compound  symmetry  system  method  result
ScTiNi4Al2  No. 123  point defect W_{Ti}, 1 in 4  hybrid DFT (HSE06)  N(E) within ~0.4 eV of E_F 0.436 states/eV per atom
AsNbO4  No. 2  -  MS-B86bl  average electron effective mass 2.17 m₀